First-principles data

According to r2SCAN+U+rVV10, KNaMnCl₄ (P2₁/m, no. 11) has a volume of 26.6 Å³/atom.

According to r2SCAN+rVV10, KNaLiI₃ (P2₁/m, no. 11) has a volume of 36.1 Å³/atom.

At the r²SCAN level, Cu₂AuIn₄ (R-3m, no. 166) shows an electrons per atom (filled shells, Cu 3d) of 9.7, a band centre from the Fermi level (filled shells, Cu 3d) of -3.38 eV, an electrons per atom (filled shells, Au 5d) of 9.6, a band centre from the Fermi level (filled shells, Au 5d) of -4.94 eV, an electrons per atom (filled shells, In 5s) of 1.3 and a band centre from the Fermi level (filled shells, In 5s) of -5.35 eV.

According to r2SCAN+rVV10, CsBaAsS₄ (Pnma, no. 62) has an energy above hull of 0.0 meV/atom, a cohesive energy of 3.91 eV/atom and a density of 3.82 g/cm³.

At the r²SCAN level, C15 PrOs₂ (remark: metallic, and in good metals electrons carry most of the heat) shows a bulk over shear modulus of 14.3, a longitudinal sound speed of 3.84 km/s, a transverse sound speed of 0.97 km/s, a mean sound speed of 1.11 km/s, a Debye temperature of 123 K and a minimum lattice thermal conductivity of 0.45 W/(m K).

According to r2SCAN+rVV10, K4TlBr5 (I4/m) has a nearest neighbours (K–Br) of 3.26 Å and a nearest neighbours (Tl–Br) of 3.28 Å.

According to r²SCAN, Ba₈Cu₈O₁₉ (P1, no. 1) has a magnetic moment of 0.06 μB/atom.

At the r²SCAN level, Ca2Rh5AgB2 (P4/mbm) shows a field gradient Vzz (Ca) of 4.70 ×10²¹ V/m², a field gradient's asymmetry (Ca) of 0.44, a quadrupole coupling size (Ca) of 4.63 MHz, a highest NQR line (Ca) of 0.973 MHz, a field gradient Vzz (Ag) of -3.85 ×10²¹ V/m² and a field gradient's asymmetry (Ag) of 0.00.

According to r2SCAN+U+rVV10, Ti3PoCl7 (P3m1) has an electron density of states mass of 5.5 m_e, an effective density of conduction states at 300 K of 3.2e+20 per cm³, a distance to the next conduction band of its spin of 0.00 eV, a distance to the conduction bottom of the other spin of 0.54 eV, a hole mass of 3.0 m_e and a hole density of states mass of 2.7 m_e.

According to r²SCAN, FePd₂ (Immm, no. 71) has a mean interband ε2 from 800 to 2500 nm of 25.

At the r2SCAN+rVV10 level, K₃PbS₃ (C2/m, no. 12) shows an energy above hull of 55 meV/atom, a cohesive energy of 3.20 eV/atom, a density of 3.19 g/cm³ and a formation energy with spin-orbit coupling of -1.025 eV/atom.

According to HSE, CaAgCuF₆ (P-31c, no. 163) has a calculated least direct gap of 1.37 eV.

According to r2SCAN+U+rVV10, Ni(PF₆)₂ (P-1, no. 2) has a magnetic moment of 0.13 μB/atom.

At the r2SCAN+rVV10 level, Ag(NO₃)₂ (C2/c, no. 15) shows an elastic constant (C11) of 46.3 GPa, an elastic constant (C12) of 57.6 GPa, an elastic constant (C13) of 17.6 GPa, an elastic constant (C22) of 85.0 GPa, an elastic constant (C23) of 19.7 GPa and an elastic constant (C33) of 21.4 GPa.

At the r2SCAN+rVV10 level, Ba₂P₂Se₆ (R-3, no. 148) shows an electron effective mass of 0.37 m_e.

At the r²SCAN level, HfPt₆In (P4/mmm, no. 123) shows a wavelength (dip in reflectance) of 530 nm and a reflectance (dip in reflectance) of 56 %.